First-principles data

crystal  symmetry  system  method  remark  result
amorphous InGaZnO4 (a-InGaZnO4)  -  O atom (neighbours Ga at 1.87 Å (which has 4 O), Zn at 1.89 Å (4 O), Zn at 1.96 Å (4 O); 2.54 Å from the defect) at an O vacancy (charge 0; the missing O was bonded to 1 In and 3 Zn; nearest metals In at 1.6 Å, Zn at 1.8 Å, Zn at 2.2 Å, Zn at 2.6 Å and In at 3.2 Å)  LAK ΔSCF on r²SCAN geometries  not checked against measurements; a learned potential made the glass  O 1s chemical shift in binding energy, referenced to the average of all O sites in the defect-free film -0.44 eV
low quartz (silicon dioxide)  -  germanium substituting for silicon paired with gallium substituting for silicon, charge -1, atom: O with 1 Ge at 1.70 Å and 1 Ga at 1.83 Å, 1.7 Å from the defect  r²SCAN ΔSCF  such values missed their lab check  O 1s BE shift vs. pristine crystal -2.31 eV; initial-state term of ΔE_B(O 1s) (defective minus perfect crystal) -1.47 eV; screening contribution to the O 1s binding-energy shift with respect to the pristine crystal -0.84 eV
wurtzite ZnO  P63mc  Sn on Zn's site next to interstitial H, charge +1, atom: O with 1 H at 0.98 Å and 3 Zn at 2.03 to 2.04 Å, 1.0 Å from the defect  r²SCAN ΔSCF  such values missed their lab check  O 1s BE shift vs. pristine crystal 1.69 eV; initial-state term of ΔE_B(O 1s) (defective minus perfect crystal) 1.18 eV; screening contribution to the O 1s binding-energy shift with respect to the pristine crystal 0.51 eV